According to r2SCAN, indium interstitial close to the amorphous HfO₂/amorphous In₃GaZn₂O₈ interface (0.5 Å into the amorphous HfO2 from interface 1, bonded to 5 O at charge +3, bonded to 5 O + 1 Zn at charge +1) (remark: one site in one model; one charge is only metastable; includes a wider rearrangement of the stack; the defect moves or rebonds away from this site; the same calculation in HSE06 missed its lab check) has a (+3/+2) charge transition level above the a-In₃GaZn₂O₈ VBM of 2.24 eV.